{"compound": "Si32P4O74 model of phosphosilicate glass with one phosphorus atom per eight silicon atoms", "system": "reaction P-O + HF → P-F + H-O of one molecule with one P-O bond, in the product formed at one bond taken as typical, 1.56 Å long, attacked P 4-fold coordinated by O, leaving O attached to 1 P and 1 Si at 143° from the bond", "method": "r2SCAN+rVV10", "remark": "the glass is a bond-switching model", "d(P–O) between the attacked and leaving atoms [Å]": 2.96, "P···F separation of the attacked centre and the guest molecule's F [Å]": 1.55, "distance of the transferred hydrogen atom from the molecule's fluorine atom [Å]": 3.80, "distance between the leaving O and the transferred H [Å]": 0.98}
{"compound": "BPSG dielectric containing three boron and two phosphorus atoms per 14 silicon atoms (represented by Si28B6P4O75)", "system": "reaction P-O + H2 → P-H + H-O of one molecule with one P-O bond, at one 1.57 Å bond picked for a low product, with the attacked P bonded to 4 O, and the leaving O to 1 P and 1 Si at an angle of 163° to the bond, in the product", "method": "r2SCAN+rVV10", "remark": "the glass is a bond-switching model", "d(P–O) between the attacked and leaving atoms [Å]": 3.57, "internuclear distance r between the target phosphorus and the molecule's hydrogen atom that attacks it [Å]": 1.39, "distance between the molecule's attacking and transferred hydrogen atoms [Å]": 3.94, "distance between the leaving O and the transferred H [Å]": 0.99}